DFT results

Crystal  Space group  Case  Functional  Gold quadrupole splitting Δ [mm/s]
Y2AgAu  Fm-3m  197Au Mössbauer spectrum  r2SCAN  0.00